With r2SCAN+U, we obtain for Ba3O7U2 [C2] a mean Bader charge on barium atoms of 1.55 e, a mean Bader charge on uranium atoms of 2.50 e and a mean Bader charge on oxygen atoms of -1.38 e.
With r2SCAN, we obtain for CGe2LaMo2 [P4/mmm] a mean Bader charge on lanthanum atoms of 1.55 e, a mean Bader charge on molybdenum atoms of 0.71 e, a mean Bader charge on germanium atoms of -0.74 e and a mean Bader charge on carbon atoms of -1.50 e.
Calculations on Ca3Pd2Ga4 [C2/m] with r2SCAN yield a mean Bader charge on calcium atoms of 1.39 e, a mean Bader charge on palladium atoms of -1.10 e and a mean Bader charge on gallium atoms of -0.49 e.
Calculations on Ta3Zn3N [Fd-3m] with r2SCAN yield a mean Bader charge on tantalum atoms of 0.99 e, a mean Bader charge on zinc atoms of -0.35 e and a mean Bader charge on nitrogen atoms of -1.91 e.
Calculations on Sc5Ir6Ga [Immm] with r2SCAN yield a mean Bader charge on scandium atoms of 1.63 e, a mean Bader charge on iridium atoms of -1.46 e and a mean Bader charge on gallium atoms of 0.62 e.
With r2SCAN, we obtain for KC2O2N7 [P21/c] a mean Bader charge on potassium atoms of 0.89 e, a mean Bader charge on carbon atoms of 1.47 e, a mean Bader charge on oxygen atoms of -0.51 e and a mean Bader charge on nitrogen atoms of -0.40 e.
With r2SCAN+rVV10, we obtain for BiLa5S4 [C2/m] a mean Bader charge on lanthanum atoms of 1.56 e, a mean Bader charge on bismuth atoms of -1.56 e and a mean Bader charge on sulfur atoms of -1.56 e.
Calculations on Ag2GaAl4 [R-3m] with r2SCAN yield a mean Bader charge on silver atoms of -0.80 e, a mean Bader charge on gallium atoms of -0.75 e and a mean Bader charge on aluminum atoms of 0.59 e.
With r2SCAN, we obtain for Mg2N6ScTa3 [C2/m] a mean Bader charge on magnesium atoms of 1.73 e, a mean Bader charge on scandium atoms of 1.81 e, a mean Bader charge on tantalum atoms of 2.16 e and a mean Bader charge on nitrogen atoms of -1.96 e.
Calculations on Pb2CmSbO6 [C2/c] with r2SCAN yield a mean Bader charge on lead atoms of 1.36 e, a mean net Bader charge per curium atom of 2.13 e, a mean Bader charge on antimony atoms of 3.04 e and a mean Bader charge on oxygen atoms of -1.31 e.
With r2SCAN, we obtain for Ag16Al7Y6 [Fm-3m] a mean Bader charge on yttrium atoms of 1.60 e, a mean Bader charge on silver atoms of -1.00 e and a mean Bader charge on aluminum atoms of 0.91 e.
Calculations on Ge4La2Rh3Ti [P-4m2] with r2SCAN yield a mean Bader charge on lanthanum atoms of 1.57 e, a mean Bader charge on titanium atoms of 1.30 e, a mean Bader charge on rhodium atoms of -0.97 e and a mean Bader charge on germanium atoms of -0.38 e.
Calculations on Mg2Ni2AgZn5 [P4/mbm] with r2SCAN yield a mean Bader charge on magnesium atoms of 1.57 e, a mean Bader charge on nickel atoms of -0.96 e, a mean Bader charge on silver atoms of -0.40 e and a mean Bader charge on zinc atoms of -0.17 e.
With r2SCAN+rVV10, we obtain for Ni3Ta4Te16 [C2/m] a mean Bader charge on nickel atoms of -0.02 e, a mean Bader charge on tantalum atoms of 1.38 e and a mean Bader charge on tellurium atoms of -0.34 e.
Calculations on KLaP4O12 (potassium lanthanum tetraphosphate) [P21] with r2SCAN yield a mean Bader charge on potassium atoms of 0.90 e, a mean Bader charge on lanthanum atoms of 2.38 e, a mean Bader charge on phosphorus atoms of 3.88 e and a mean Bader charge on oxygen atoms of -1.57 e.
With r2SCAN, we obtain for Nb2VMo2 [R-3m] a mean Bader charge on niobium atoms of 0.33 e, a mean Bader charge on vanadium atoms of 0.62 e and a mean Bader charge on molybdenum atoms of -0.64 e.
With r2SCAN+rVV10, we obtain for C9H15N9OZn [Cc] a mean Bader charge on zinc atoms of 1.31 e, a mean Bader charge on carbon atoms of 0.48 e, a mean Bader charge on oxygen atoms of -1.27 e, a mean Bader charge on nitrogen atoms of -0.57 e and a mean Bader charge on hydrogen atoms of 0.05 e.
Calculations on InIrPtZr [I-4m2] with r2SCAN yield a mean Bader charge on zirconium atoms of 1.76 e, a mean Bader charge on iridium atoms of -1.20 e, a mean Bader charge on platinum atoms of -1.13 e and a mean Bader charge on indium atoms of 0.57 e.
Calculations on NiPtRu2 [Pmma] with r2SCAN yield a mean Bader charge on nickel atoms of 0.26 e, a mean Bader charge on ruthenium atoms of 0.13 e and a mean Bader charge on platinum atoms of -0.51 e.
Calculations on Sc4Rh3Pt [R-3m] with r2SCAN yield a mean Bader charge on scandium atoms of 1.60 e, a mean Bader charge on rhodium atoms of -1.50 e and a mean Bader charge on platinum atoms of -1.89 e.
With r2SCAN+rVV10, we obtain for CdF2O2Pb2 [C2/m] a mean Bader charge on lead atoms of 1.34 e, a mean Bader charge on cadmium atoms of 1.37 e, a mean Bader charge on oxygen atoms of -1.22 e and a mean Bader charge on fluorine atoms of -0.81 e.
With r2SCAN+rVV10, we obtain for LaUO2I2 [P4mm] a mean Bader charge on lanthanum atoms of 2.04 e, a mean Bader charge on uranium atoms of 2.07 e, a mean Bader charge on oxygen atoms of -1.36 e and a mean Bader charge on iodine atoms of -0.70 e.
With r2SCAN, we obtain for AlGaIrRh [F-43m] a mean Bader charge on rhodium atoms of -1.08 e, a mean Bader charge on iridium atoms of -1.89 e, a mean Bader charge on gallium atoms of 0.78 e and a mean Bader charge on aluminum atoms of 2.19 e.
Calculations on GaOSr3 [Pm-3m] with r2SCAN+rVV10 yield a mean Bader charge on strontium atoms of 1.29 e, a mean Bader charge on gallium atoms of -2.31 e and a mean Bader charge on oxygen atoms of -1.56 e.